## monoclinic hafnium oxide (space group P2_1/c), aluminum–tungsten complex (Al(Hf)–W(Hf)), charge -2, spin 3/2, about C1 symmetry, nucleus: Hf with 7 O at 1.99 to 2.29 Å, 3.83 Å from the atom with the most spin
DD-PBE0 on HSE06 geometries results
integrated spin magnetization in the atom's Voronoi volume: 0.028 electrons

## ordered Hf0.5Zr0.5O2 (space group Pc), carbon–scandium complex (C(O)–Sc(Hf)), polar orthorhombic phase, Hf and Zr in alternate (001) planes, charge 0, spin 1/2, on the O site with 2 Hf and 1 Zr at a mean 2.11 Å, about C1 symmetry, nucleus: Sc with 6 O at 2.03 to 2.28 Å and 1 C at 2.26 Å, part of the defect, 2.26 Å from the atom with the most spin
PBEsol on HSE06 geometries results
remark: this charge is never the stable one
integrated spin magnetization in the atom's Voronoi volume: 0.008 electrons